Simulation summary

crystal	space group	system	method	result
titanium zinc oxide Ti3Zn2O	P4132, No. 213	(001) face, film thickness 5.1 Å	r2SCAN meta-GGA	average nearest-neighbor distance 2.154 Å; extent of the slab's atomic coordinates along the surface normal 4.332 Å; shortest interatomic contact 1.929 Å
intermetallic Y5RuCu4 (101)	P4/mmm, No. 123	film thickness 10.0 Å	r2SCAN meta-GGA	average nearest-neighbor distance 2.824 Å; extent of the slab's atomic coordinates along the surface normal 9.104 Å; shortest interatomic contact 2.622 Å
L12 TiIr3	Pm-3m	(111) surface, 6.6 Å film	r2SCAN meta-GGA	average nearest-neighbor distance 2.653 Å; extent of the slab's atomic coordinates along the surface normal 4.303 Å; shortest interatomic contact 2.650 Å
ZnIn2GeN4 (100)	I-42m, No. 121	film thickness 11.9 Å	r2SCAN meta-GGA	average nearest-neighbor distance 1.940 Å; extent of the slab's atomic coordinates along the surface normal 11.49 Å; shortest interatomic contact 1.827 Å
zirconium nickel germanide ZrNiGe	P63mc, No. 186	(10-10) face, film thickness 3.5 Å	r2SCAN meta-GGA	average nearest-neighbor distance 2.455 Å; extent of the slab's atomic coordinates along the surface normal 2.228 Å; shortest interatomic contact 2.347 Å
Ra2LuMoO6	Fm-3m	(110) surface, 5.9 Å film	r2SCAN meta-GGA	average nearest-neighbor distance 2.090 Å; extent of the slab's atomic coordinates along the surface normal 5.189 Å; shortest interatomic contact 1.770 Å
lanthanum platinum arsenide LaPtAs	P-6m2, No. 187	(11-20) face, film thickness 8.7 Å	r2SCAN meta-GGA	average nearest-neighbor distance 2.666 Å; extent of the slab's atomic coordinates along the surface normal 6.845 Å; shortest interatomic contact 2.480 Å
δ-Pd2Al3 (10-10)	P-3m1, No. 164	film thickness 14.6 Å	r2SCAN meta-GGA	average nearest-neighbor distance 2.508 Å; extent of the slab's atomic coordinates along the surface normal 13.21 Å; shortest interatomic contact 2.445 Å
intermetallic NiAu (101)	P4/nmm, No. 129	film thickness 10.4 Å	r2SCAN meta-GGA	average nearest-neighbor distance 2.498 Å; extent of the slab's atomic coordinates along the surface normal 8.996 Å; shortest interatomic contact 2.324 Å
Zr2N2Se (10-11)	P63/mmc, No. 194	film thickness 9.2 Å	HSE06 hybrid DFT	average nearest-neighbor distance 2.169 Å; extent of the slab's atomic coordinates along the surface normal 8.391 Å; shortest interatomic contact 1.868 Å
cadmium zinc telluride CdZn2Te3	Imm2, No. 44	(010) face, film thickness 6.6 Å	HSE06 hybrid DFT	average nearest-neighbor distance 2.649 Å; extent of the slab's atomic coordinates along the surface normal 4.939 Å; shortest interatomic contact 2.609 Å
gallium aluminum arsenide Ga3Al2As5	I-4m2, No. 119	(100) face, film thickness 4.0 Å	r2SCAN meta-GGA	average nearest-neighbor distance 2.388 Å; extent of the slab's atomic coordinates along the surface normal 2.954 Å; shortest interatomic contact 2.384 Å
LaRuNAs (100)	P4/nmm, No. 129	film thickness 4.0 Å	r2SCAN meta-GGA	average nearest-neighbor distance 2.162 Å; extent of the slab's atomic coordinates along the surface normal 2.612 Å; shortest interatomic contact 1.908 Å
sodium magnesium antimonide NaMgSb	P4/nmm, No. 129	(100) face, film thickness 11.5 Å	r2SCAN meta-GGA	average nearest-neighbor distance 2.923 Å; extent of the slab's atomic coordinates along the surface normal 9.394 Å; shortest interatomic contact 2.716 Å
Y2GaTe	Cmcm	(001) surface, 8.2 Å film	r2SCAN meta-GGA	average nearest-neighbor distance 2.922 Å; extent of the slab's atomic coordinates along the surface normal 6.973 Å; shortest interatomic contact 2.615 Å
intermetallic FeCoPt2 (010)	Cm, No. 8	film thickness 6.7 Å	DFT (PBEsol)	average nearest-neighbor distance 2.452 Å; extent of the slab's atomic coordinates along the surface normal 5.237 Å; shortest interatomic contact 2.350 Å
gallium tin telluride Ga2SnTe	I-42d, No. 122	(110) face, film thickness 13.1 Å	r2SCAN meta-GGA	average nearest-neighbor distance 2.658 Å; extent of the slab's atomic coordinates along the surface normal 12.04 Å; shortest interatomic contact 2.617 Å
intermetallic Sc4Au3Sn (10-10)	R-3m, No. 166	film thickness 4.2 Å	r2SCAN meta-GGA	average nearest-neighbor distance 2.762 Å; extent of the slab's atomic coordinates along the surface normal 3.261 Å; shortest interatomic contact 2.657 Å
barium nickel silicide BaNi2Si	Pmmn, No. 59	(100) face, film thickness 10.0 Å	r2SCAN meta-GGA	average nearest-neighbor distance 2.481 Å; extent of the slab's atomic coordinates along the surface normal 9.185 Å; shortest interatomic contact 2.248 Å
intermetallic Ca2Ir2InSn3 (010)	Cm, No. 8	film thickness 8.7 Å	r2SCAN meta-GGA	average nearest-neighbor distance 2.736 Å; extent of the slab's atomic coordinates along the surface normal 6.818 Å; shortest interatomic contact 2.630 Å
strontium cobalt germanide SrCo4Ge6	-	slab cut parallel to the (001) plane, slab thickness of about 8 Å, indexed in the ordered cell, Ge atoms nearest the surface replaced with Pb	DFT (PBEsol)	average nearest-neighbor distance 2.438 Å; thickness excluding van der Waals radii 8.797 Å; nearest-neighbour distance from a substitution site to the rest of the slab 2.732 Å
intermetallic Mn3Fe4 (110)	C2/m, No. 12	film thickness 7.6 Å	DFT (PBEsol)	average nearest-neighbor distance 2.317 Å; extent of the slab's atomic coordinates along the surface normal 6.822 Å; shortest interatomic contact 2.242 Å
tungsten molybdenum germanide WMoGe2	P-6m2, No. 187	(11-20) face, film thickness 9.5 Å	r2SCAN meta-GGA	average nearest-neighbor distance 2.521 Å; extent of the slab's atomic coordinates along the surface normal 8.871 Å; shortest interatomic contact 2.372 Å
intermetallic Mg4Ag3Sn (11-20)	R-3m, No. 166	film thickness 4.7 Å	r2SCAN meta-GGA	average nearest-neighbor distance 2.837 Å; extent of the slab's atomic coordinates along the surface normal 2.724 Å; shortest interatomic contact 2.764 Å